Mo5Si3 film grown by thermal ALD from successive MoF6, SiHCl3 and H2 exposures, in that order, on Si-terminated Mo5Si3(110), doses: 10 Pa for 2 s then 100 Pa for 10 s then 100 Pa for 10 s, with 5 s purges by a mean-field microkinetic model on RPBE//rev-vdW-DF2 (worse than guessing on published processes) (remark: this model missed its lab check; saturation is unsure, as dense layers rebuild the surface; no growth of Mo5Si3; that may be false, as this functional puts deposition too far uphill) => net growth per cycle of molybdenum at a deposition temperature of 100 °C 0.00 atoms/nm², net growth per cycle of silicon at a deposition temperature of 100 °C 0.00 atoms/nm², net growth per cycle of molybdenum at a deposition temperature of 300 °C 0.00 atoms/nm², net growth per cycle of silicon at a deposition temperature of 300 °C 0.00 atoms/nm², net growth per cycle of molybdenum at a deposition temperature of 400 °C -0.062 atoms/nm², net growth per cycle of silicon at a deposition temperature of 400 °C -0.037 atoms/nm²
thermal ALD of molybdenum films on Mo(111) from MoO2Cl2, with Al(CH3)3 as the second reactant, doses: 10 Pa for 2 s then 100 Pa for 10 s, with 5 s purges by a mean-field microkinetic model on RPBE//rev-vdW-DF2 (worse than guessing on published processes) (remark: this model missed its lab check; a real surface may go on oxidising; no growth of Mo, with solid C favoured; that may be false, as this functional puts deposition too far uphill) => net growth per cycle of molybdenum at a deposition temperature of 100 °C 0.00 atoms/nm²
MoSi2 deposited by thermal ALD (MoCl5 pulse, then SiH3Cl pulse) on Mo/Si-terminated tetragonal MoSi2(110), doses: 10 Pa for 2 s then 100 Pa for 10 s, with 5 s purges by a mean-field microkinetic model on optB88-vdW//rev-vdW-DF2 (worse than guessing on published processes) (remark: this model missed its lab check; some by-products' volatility is assumed; self-limited growth; the amount may depend on the film's assumed reach) => net growth per cycle of molybdenum at a deposition temperature of 400 °C 5.9 atoms/nm², net growth per cycle of silicon at a deposition temperature of 400 °C 12 atoms/nm²